* CH₃I_ads → CH₃_ads + I_ads on aluminum-terminated NiAl(100): harmonic transition-state theory on RPBE//rev-vdW-DF2 log₁₀ of the forward rate constant kf (s⁻¹) at 200 °C 8.5, log₁₀ of the forward rate constant kf (s⁻¹) at 300 °C 9.2, log₁₀ of the forward rate constant kf (s⁻¹) at 400 °C 9.7, log10 of the reverse reaction rate per site in s⁻¹ at unit coverages and 300 °C -10.8, log10 of the reactive sticking coefficient at 300 °C -4.1
* monoclinic HfO2 in P21/c, Si on Hf's site next to W on Hf's site, charge -2, spin 1, about C1 symmetry, nucleus: Hf with 7 O at 2.07 to 2.22 Å, 3.16 Å from the atom with the most spin: PBEsol on HSE06 geometries (remark: hardly checked against measurements for such a metal; may be spin-contaminated; the isotropic part lacks core polarization) ¹⁷⁷Hf Fermi contact hyperfine interaction 13.5 MHz, ¹⁷⁷Hf anisotropic hyperfine parameter b (A∥ = a + 2b) 0.17 MHz